ZrSiS (zirconium silicon sulfide) (P4/nmm) | PBEsol | theoretical density 5.06 g/cc | formation energy with respect to competing phases -125 meV atom⁻¹ | density of states at the Fermi energy 0.15 per eV per atom; vs experiment: density = 4.91 g/cm³ (tetragonal, directly measured density)
BaFeO$_{4}$ (barium ferrate(VI)) (Pnma) | r2SCAN+rVV10 | theoretical density 4.80 g/cc | formation energy with respect to competing phases 9 meV atom⁻¹ | cohesive energy E$_{c}$ 5.04 eV atom⁻¹
Hg$_{7}$MoAs$_{7}$P$_{6}$ (R3) | r2SCAN+rVV10 | theoretical density 7.31 g/cc | formation energy with respect to competing phases 234 meV atom⁻¹ | cohesive energy E$_{c}$ 2.43 eV atom⁻¹
Sn$_{2}$AuPt$_{2}$Te$_{2}$ (P$\bar{3}$m1) | r2SCAN | theoretical density 10.84 g/cc | formation energy with respect to competing phases 92 meV atom⁻¹ | cohesive energy E$_{c}$ 4.09 eV atom⁻¹ | density of states at the Fermi energy 0.37 per eV per atom
EuSnB$_{2}$O$_{6}$ (R$\bar{3}$) | r2SCAN | theoretical density 5.41 g/cc | cohesive energy E$_{c}$ 6.07 eV atom⁻¹
Au2Zr5N4 (P63/mmc) | r2SCAN | theoretical density 9.60 g/cc | cohesive energy E$_{c}$ 6.44 eV atom⁻¹ | density of states at the Fermi energy 0.386 per eV per atom
TiSnF6 (R-3) | r2SCAN | theoretical density 3.70 g/cc | cohesive energy E$_{c}$ 4.82 eV atom⁻¹
Zn$_{9}$Ru$_{2}$Ba (I4$_{1}$/amd) | r2SCANh | theoretical density 7.70 g/cc | formation energy with respect to competing phases 72 meV atom⁻¹
MgBeTe2 (I-42d) | r2SCAN | theoretical density 4.32 g/cc | formation energy with respect to competing phases 39 meV atom⁻¹ | cohesive energy E$_{c}$ 3.24 eV atom⁻¹
LiTlBa2Mg4W2O8(PO4)4 (R3) | r2SCAN+rVV10 | theoretical density 5.10 g/cc | cohesive energy E$_{c}$ 5.69 eV atom⁻¹
LaBC$_{7}$ (Cmcm) | r2SCAN | theoretical density 3.68 g/cc | formation energy with respect to competing phases 74 meV atom⁻¹ | cohesive energy E$_{c}$ 7.19 eV atom⁻¹ | density of states at the Fermi energy 0.23 per eV per atom
Cs2ZnInBi2 (P-4m2) | r2SCAN+rVV10 | theoretical density 6.25 g/cc | formation energy with respect to competing phases 38 meV atom⁻¹ | cohesive energy E$_{c}$ 2.22 eV atom⁻¹ | density of states at the Fermi energy 0.11 per eV per atom
Pd$_{5}$ZrSi (P4/mmm) | r2SCAN | theoretical density 9.86 g/cc | cohesive energy E$_{c}$ 5.20 eV atom⁻¹ | density of states at the Fermi energy 0.247 per eV per atom
IrYO$_{4}$ (P2$_{1}$/c) | r2SCAN | theoretical density 7.88 g/cc | formation energy with respect to competing phases 11 meV atom⁻¹ | cohesive energy E$_{c}$ 5.87 eV atom⁻¹
Rh7AsP3 (P4/nmm) | r2SCAN | theoretical density 8.87 g/cc | formation energy with respect to competing phases 54 meV atom⁻¹ | cohesive energy E$_{c}$ 5.38 eV atom⁻¹ | density of states at the Fermi energy 0.38 per eV per atom
Cd$_{3}$GeTe$_{4}$ (P$\bar{4}$3m) | r2SCAN | theoretical density 5.29 g/cc | formation energy with respect to competing phases 104 meV atom⁻¹ | cohesive energy E$_{c}$ 2.36 eV atom⁻¹
ZnInF3 (Pm-3m) | r2SCAN | theoretical density 5.65 g/cc | cohesive energy E$_{c}$ 3.54 eV atom⁻¹
Mg$_{3}$Bi$_{5}$Ba$_{8}$O$_{24}$ (Pm$\bar{3}$m) | r2SCAN | theoretical density 7.31 g/cc | formation energy with respect to competing phases 17 meV atom⁻¹ | cohesive energy E$_{c}$ 4.71 eV atom⁻¹ | density of states at the Fermi energy 0.33 per eV per atom
Mn$_{8}$BeCa$_{7}$Te$_{8}$O$_{48}$ (P3) | HSE06 | theoretical density 4.69 g/cc | formation energy with respect to competing phases 25 meV atom⁻¹
Sn$_{3}$AlCa$_{4}$NaTe$_{4}$O$_{24}$ (P312) | r2SCAN+rVV10 | theoretical density 5.08 g/cc | formation energy with respect to competing phases 21 meV atom⁻¹ | cohesive energy E$_{c}$ 4.87 eV atom⁻¹
BiAgNb$_{6}$ (Pm$\bar{3}$) | r2SCAN | theoretical density 9.78 g/cc | formation energy with respect to competing phases 156 meV atom⁻¹ | cohesive energy E$_{c}$ 5.34 eV atom⁻¹ | density of states at the Fermi energy 1.37 per eV per atom
Ti$_{13}$Sc$_{3}$C$_{8}$ (R$\bar{3}$m) | r2SCAN | theoretical density 4.22 g/cc | formation energy with respect to competing phases 84 meV atom⁻¹ | cohesive energy E$_{c}$ 6.25 eV atom⁻¹ | density of states at the Fermi energy 0.76 per eV per atom
TaPt3 (Pm-3m) | PBEsol | theoretical density 20.62 g/cc | formation energy with respect to competing phases 184 meV atom⁻¹ | density of states at the Fermi energy 1.33 per eV per atom
NiAs-type platinum monobismuthide | r2SCAN | theoretical density 14.58 g/cc | formation energy with respect to competing phases -54 meV atom⁻¹ | cohesive energy E$_{c}$ 4.26 eV atom⁻¹ | density of states at the Fermi energy 0.44 per eV per atom
Zr$_{4}$O$_{6}$(OH)$_{4}$·H$_{2}$O (C2/c) | r2SCAN | theoretical density 4.55 g/cc | formation energy with respect to competing phases 44 meV atom⁻¹ | cohesive energy E$_{c}$ 5.78 eV atom⁻¹
Ba$_{4}$C$_{7}$ (I$\bar{4}$2d) | r2SCAN+rVV10 | theoretical density 4.54 g/cc | formation energy with respect to competing phases 29 meV atom⁻¹ | cohesive energy E$_{c}$ 5.83 eV atom⁻¹
IrLa$_{2}$Br$_{2}$ (P$\bar{3}$m1) | r2SCAN | theoretical density 6.48 g/cc | formation energy with respect to competing phases 65 meV atom⁻¹ | cohesive energy E$_{c}$ 5.13 eV atom⁻¹ | density of states at the Fermi energy 0.64 per eV per atom
Zr$_{3}$Be$_{2}$PbSi$_{2}$Bi (P3m1) | r2SCAN | theoretical density 7.41 g/cc | cohesive energy E$_{c}$ 4.89 eV atom⁻¹ | density of states at the Fermi energy 0.346 per eV per atom
VAlLa$_{2}$O$_{6}$ (C2/m) | r2SCAN+U | theoretical density 6.50 g/cc | formation energy with respect to competing phases 9 meV atom⁻¹
Hf$_{3}$InS$_{6}$ (P$\bar{3}$1m) | r2SCAN+rVV10 | theoretical density 5.43 g/cc | cohesive energy E$_{c}$ 5.70 eV atom⁻¹ | density of states at the Fermi energy 0.294 per eV per atom
Ba2Sc8Mg7Zr16C19 (R-3m) | r2SCAN | theoretical density 4.47 g/cc | formation energy with respect to competing phases 12 meV atom⁻¹ | cohesive energy E$_{c}$ 6.19 eV atom⁻¹ | density of states at the Fermi energy 0.39 per eV per atom
Ni$_{3}$Mg$_{2}$Si (P4$_{1}$32) | r2SCAN | theoretical density 5.39 g/cc | formation energy with respect to competing phases 21 meV atom⁻¹ | cohesive energy E$_{c}$ 4.10 eV atom⁻¹ | density of states at the Fermi energy 0.52 per eV per atom